Simulation summary

Q: What does r²SCAN+rVV10 with HSE06 band edges give for Al(Te) in CaAl2Te4 (P4/nbm, No. 125)?
A: The number of unpaired electrons (q = +3) is 0.00, the number of unpaired electrons (q = +1) is 0.00, the number of unpaired electrons (q = 0) is 1, the number of unpaired electrons (q = -1) is 0.00 and the number of unpaired electrons (q = -2) is 1.

Task: estimate the r²SCAN with HSE06 band edges result for N(O) in LuYO2(O2) (Cm, No. 8) (Wyck. 2a, frac. coords. 0.59 0 0.78) (remark: further charges may be stable).
Answer: number of unpaired electrons (q = +3) 0.00, number of unpaired electrons (q = +1) 2, number of unpaired electrons (q = 0) 1 and number of unpaired electrons (q = -1) 0.00

Task: estimate the r²SCAN with HSE06 band edges result for Zn on Ti's site in ilmenite-type ZnTiO3 (R-3) (remark: further charges may be stable).
Answer: number of unpaired electrons (q = 0) 2, number of unpaired electrons (q = -1) 1 and number of unpaired electrons (q = -2) 0.00

Task: estimate the r²SCAN with HSE06 band edges result for Sb(Te) in Sc(TeO3)F (Pnna, No. 52).
Answer: number of unpaired electrons (q = +1) 0.00, number of unpaired electrons (q = 0) 1 and number of unpaired electrons (q = -1) 0.00

Q: What does r²SCAN with HSE06 band edges give for V(As) in arsenopyrite (iron arsenic sulfide) (remark: further charges may be stable)?
A: The number of unpaired electrons (q = +1) is 2 and the number of unpaired electrons (q = -1) is 2.

Q: What does r²SCAN+rVV10 with HSE06 band edges give for Se(i) in Ga2TeSe2 (I41md, No. 109) (remark: further charges may be stable)?
A: The number of unpaired electrons (q = +1) is 1, the number of unpaired electrons (q = 0) is 0.00 and the number of unpaired electrons (q = -2) is 0.00.

Q: What does r²SCAN+rVV10 with HSE06 band edges give for Ru(W) in tungstenite (tungsten disulfide) (P63/mmc, No. 194)?
A: The number of unpaired electrons (q = +1) is 1, the number of unpaired electrons (q = 0) is 0.00 and the number of unpaired electrons (q = -1) is 1.

Task: estimate the r²SCAN with HSE06 band edges result for F(O) in scheelite-type potassium pertechnetate.
Answer: number of unpaired electrons (q = +1) 0.00 and number of unpaired electrons (q = 0) 1

Task: estimate the r²SCAN with HSE06 band edges result for Sb on Sn's site in Al4SnO7 (Pmn21) (remark: further charges may be stable).
Answer: number of unpaired electrons (q = +1) 0.00, number of unpaired electrons (q = 0) 1 and number of unpaired electrons (q = -1) 0.00

Q: What does r²SCAN with HSE06 band edges give for Si(Zr) in K2ZrSi3O9 (P63/m, No. 176)?
A: The number of unpaired electrons (q = +1) is 1 and the number of unpaired electrons (q = 0) is 0.00.

Q: What does r²SCAN with HSE06 band edges give for In(Y) in YIn3S6 (P21/m, No. 11)?
A: The number of unpaired electrons (q = +2) is 0.00, the number of unpaired electrons (q = 0) is 0.00, the number of unpaired electrons (q = -1) is 1 and the number of unpaired electrons (q = -2) is 0.00.

Q: What does r²SCAN+rVV10 with HSE06 band edges give for V(Te) in B1 strontium telluride (remark: further charges may be stable)?
A: The number of unpaired electrons (q = +2) is 0.00, the number of unpaired electrons (q = +1) is 1 and the number of unpaired electrons (q = 0) is 0.00.

Q: What does r²SCAN with HSE06 band edges give for Co(Ga) in CdGa4P4S (R3m, No. 160) (Wyck. 3a, frac. coords. 0 0 0.2) (remark: further charges may be stable)?
A: The number of unpaired electrons (q = +1) is 1, the number of unpaired electrons (q = -1) is 3 and the number of unpaired electrons (q = -2) is 2.

Task: estimate the r²SCAN with HSE06 band edges result for Cl(O) in h-barium titanate (6h site at (0.52, 0.04, 0.25)) (remark: further charges may be stable; The perfect crystal gains by a distortion that a defect or a carrier set off in another calculation, so it is probably unstable at 0 K, and these numbers are for the undistorted form).
Answer: number of unpaired electrons (q = +1) 0.00 and number of unpaired electrons (q = 0) 1

Q: What does r²SCAN+rVV10 with HSE06 band edges give for Mn(Al) in ordered AlSb0.25As0.75 (P-43m, No. 215)?
A: The number of unpaired electrons (q = 0) is 4 and the number of unpaired electrons (q = -1) is 5.

Q: What does r²SCAN with HSE06 band edges give for Be on Al's site in wurtzite AlN (P63mc) (remark: further charges may be stable)?
A: The number of unpaired electrons (q = 0) is 1 and the number of unpaired electrons (q = -1) is 0.00.

Task: estimate the r²SCAN with HSE06 band edges result for V(As) in sodium thioarsenite (Na3AsS3) (P213, No. 198) (remark: further charges may be stable).
Answer: number of unpaired electrons (q = +1) 0.00, number of unpaired electrons (q = -1) 0.00, number of unpaired electrons (q = -2) 1 and number of unpaired electrons (q = -3) 0.00

Task: estimate the r²SCAN with HSE06 band edges result for Sn(In) in orthorhombic lanthanum indate (remark: further charges may be stable).
Answer: number of unpaired electrons (q = +1) 0.00 and number of unpaired electrons (q = 0) 1

Q: What does r²SCAN with HSE06 band edges give for N on O's site in SrWON2 (P1) (site 1a at 0.77 0.72 0.27)?
A: The number of unpaired electrons (q = +2) is 1, the number of unpaired electrons (q = +1) is 0.00 and the number of unpaired electrons (q = -1) is 0.00.

Q: What does r²SCAN with HSE06 band edges give for Zn(V) in brannerite-type zinc metavanadate (remark: further charges may be stable)?
A: The number of unpaired electrons (q = +1) is 0.00, the number of unpaired electrons (q = 0) is 1 and the number of unpaired electrons (q = -3) is 0.00.

Q: What does r²SCAN with HSE06 band edges give for V(Sn) in Bi12SnO20 (I23, No. 197)?
A: The number of unpaired electrons (q = +3) is 1, the number of unpaired electrons (q = +2) is 0.00, the number of unpaired electrons (q = +1) is 1 and the number of unpaired electrons (q = -4) is 0.00.

Q: What does r²SCAN with HSE06 band edges give for Nb(Zr) in Mg6ZrO8 (Fm-3m, No. 225) (remark: The perfect crystal gains by a distortion that a defect or a carrier set off in another calculation, so it is probably unstable at 0 K, and these numbers are for the undistorted form)?
A: The number of unpaired electrons (q = +1) is 0.00, the number of unpaired electrons (q = 0) is 1 and the number of unpaired electrons (q = -1) is 2.

Task: estimate the r²SCAN with HSE06 band edges result for Al on Zr's site in Ba2Zr7O16 (R-3) (site 18f at 0.0 0.37 0.88) (remark: further charges may be stable).
Answer: number of unpaired electrons (q = 0) 1 and number of unpaired electrons (q = -1) 0.00

Q: What does r²SCAN with HSE06 band edges give for N(Te) in SrCuTeF (P4/nmm, No. 129)?
A: The number of unpaired electrons (q = 0) is 1 and the number of unpaired electrons (q = -1) is 0.00.